First-principles data

We ran DFT-r2SCAN on RuSi (space group Pm-3m) (in shear on (112) along [-1-11], other stresses relaxed) and found that its distance between the Ru-Ru neighbours that the load stretches most (at 0% shear strain) is 2.913 Å, its distance between the Ru-Ru neighbours that the load stretches most (at 1.4% shear strain) is 2.926 Å, its distance between the Ru-Ru neighbours that the load stretches most (at 3.5% shear strain) is 2.948 Å, its distance between the Ru-Ru neighbours that the load stretches most (at 7% shear strain) is 2.993 Å, its distance between the Ru-Ru neighbours that the load stretches most (at 10.5% shear strain) is 3.045 Å and its distance between the Ru-Ru neighbours that the load stretches most (at 14% shear strain) is 3.103 Å.